Computed values

| Formula | Space group | Functional | Computed band gap [eV] |
|---|---|---|---|
| Cs2GeH6 | Fm-3m, cubic | HSE06@PBE | 2.49 |